DFT results

According to GAM, carbon substituting for boron (6-fold site) in orthorhombic iron tetraboride (1 in 32) (remark: doubtful: it includes the strain energy of another functional's geometry) has a substitutional energy of 2.45 eV.
At the r²SCAN level, gallium substituting for germanium in Al3ZnSc3Ge2 (space group P31m, No. 157) (1 in 6) shows a D(E) averaged from about 0.4 eV below to about 0.4 eV above EF of 0.448 states/eV per atom.
At the PBEsol level, the (001) surface of FeNiSe4 (space group P21/c) (11.5 Å film) shows an average distance from each atom to its closest neighbor of 2.328 Å, a slab thickness between the outermost nuclei of 10.18 Å and a minimum interatomic distance of 2.232 Å.
According to HSEsol, a (11-20) film of CrLaAs2 (about 8 Å thick (on the ordered crystal's own axes), with Y for the outermost La) has a net magnetic moment μ of 0.98 μ_B/atom.
At the HSE06 level, NbK3Se2Te2 (space group Fmm2, No. 42) shows a cell volume per atom of 37.1 Å3/atom.
According to PBEsol+DMFT, Sn3Mn2O8 (space group C2/m, No. 12) has a largest local d moment surviving at long times in the paramagnet of 4.872 Bohr magnetons and a largest equal-time local magnetic moment of any d shell of 4.885 Bohr magnetons.
According to LDA, AuCa2O2Br (space group R-3m, No. 166) has a theoretical bandgap of 2.80 eV.
At the PBEsol level, the ordered AlAs0.6Sb0.4 (100) surface (space group Imm2, No. 44) (8.3 Å film) shows a VBM depth below vacuum of 5.18 eV.
At the PBEsol level, silicon substituting for oxygen (next to 1 Zr) in K2NiF4-type ZrBa2O4 (1 in 20) shows a net spin magnetization integrated over the cell of 2 Bohr magnetons and a max. atomic spin moment ms of 0.873 Bohr magnetons.
At the HISS level, the PbClBr (010) surface (space group Pnma, No. 62) (9.1 Å film) shows a theoretical lowest direct bandgap of 4.494 eV.
At the HISS+SOC level, the (001) surface of WCr (space group Imma) (4.3 Å film) (remark: doubtful: it includes the strain energy of another functional's geometry) shows a γ_surf of 3.74 J/m2.
According to r2SCAN+D3(BJ)-ATM+SOC, ruthenium substituting for tantalum in Ta2HfK3O9 (space group P-3m1, No. 164) (1 in 6) (remark: doubtful: it includes the strain energy of another functional's geometry) has a substitutional energy of 6.49 eV.